Calculated properties

compound, space group, method, remark, highest-frequency Γ mode without LO–TO splitting [cm⁻¹]
Ir4Pd4GeSi7, "Pm, monoclinic", PET-OMat-S (machine-learned potential), without LO-TO splitting, 408